compound & space group & method & result \\
\hline
trigonal In$_2$TiWB$_4$O$_6$N$_4$ & P312, #149 & r²SCAN & density 3.85 g/cm³; energy above competing phases 62 meV/atom; cohesive energy 6.17 eV/atom \\
hexagonal TmAgGe & P$\bar{6}$2m, #189 & r²SCAN & density 9.74 g/cm³; energy above competing phases -69 meV/atom; states at Fermi level 0.10 per eV per atom \\
cubic cadmium peroxide & Pa$\bar{3}$, #205 & HSE & energy of formation -0.52 eV per atom \\
MgZnGa2Al2Te2Se6 & Cmm2 & r²SCAN+rVV10 & bulk modulus 43 GPa \\
(110) orthorhombic In$_{18}$MoN$_{20}$ surface & Pmn2$_1$, #31 & r²SCAN & surface energy 1.53 J/m² \\
LiGaNb2O4 & P63/mmc & HSE & volume 10.7 Å³ per atom \\
tetragonal HfZr$_3$Pd$_2$ & P4mm, #99 & r²SCAN & bulk modulus 133 GPa \\
monoclinic Ba$_{11}$As$_4$Se$_5$ & Cc, #9 & r²SCAN & density 5.02 g/cm³; cohesive energy 4.15 eV/atom \\